Simulation summary

Q: What does HSE06 give for CuGa3P2Se2 (P-4m2)?
A: The calculated energy band gap is 1.55 eV.

Task: estimate the r2SCAN result for TiPt6Sb (R-3m) (no spin).
Answer: theoretical density 17.50 g/cc, cohesive energy of the solid 5.68 eV per atom and total DOS at the Fermi energy 0.594 per eV per atom

Task: estimate the PBEsol result for Sc₃SbTe (Pnma).
Answer: bulk modulus K 75 GPa

Task: estimate the r2SCAN result for ZrPt₆Sn intermetallic (Fm3̄m).
Answer: modulus of rigidity 85 GPa and tensile modulus 227 GPa

Q: What does r2SCAN give for Co2NiPt3 (C2/m)?
A: The formation energy is -0.09 eV per atom.

Task: estimate the r2SCAN result for Mg2AlGe2P5 (I-4).
Answer: theoretical density 2.87 g/cc, energy above the convex hull of competing phases 12 meV/atom and cohesive energy of the solid 3.63 eV per atom

Q: What does r2SCAN give for FeGa₇(BAs₄O₁₆)(AsO₄)₅ (C2)?
A: The theoretical density is 4.13 g/cc, the energy above the convex hull of competing phases is 15 meV/atom and the cohesive energy of the solid is 4.57 eV per atom.

Task: estimate the r2SCAN+rVV10 result for strontium niobium oxide (Sr₅Nb₂O₁₀) (C2).
Answer: volume 14.6 Å3/atom

Task: estimate the r2SCAN+rVV10 result for HgF₂·H₂O(010) surface (Pcca).
Answer: ionization potential (semilocal DFT) 8.82 eV and semi-local DFT electron affinity (EA) 7.37 eV

Task: estimate the the study of doping limits (r2SCAN, against HSE06's band edges) result for magnesium zinc hafnium nitride (MgZnHf₂N₄) (R3m).
Answer: p-type doping limit relative to the valence band maximum 1.67 eV, CBM energy minus n-type Fermi-level pinning energy 0.85 eV and higher of the two doping limits, each measured into the gap from its band edge 1.67 eV

Task: estimate the r2SCAN result for perovskite CaHfO₃.
Answer: magnetic moment 0.00 Bohr magnetons per atom

Q: What does DD-RSH-CAM with spin-orbit coupling give for Ag₄HgGe₂S₇ (Cc)?
A: The calculated energy band gap is 2.02 eV.